Computed values

[GGA-PBEsol] V3PO7 (#160): volume = 11.5 Å³ per atom
[PBEsol+DMFT] CaTi2O4-type MgCr2O4 (remark: not the ground state): largest lasting moment of a d shell in the paramagnet = 2.895 μB, largest instantaneous moment of a d shell = 3.038 μB
[HSE] IrSiTe(100) surface (#14), 11.5-Å-thick slab: surface energy = 0.89 J/m²
[r2SCAN+rVV10] Ga3BN3P(11-20) surface (#156), 7.9-Å-thick slab: ionization potential = 5.25 eV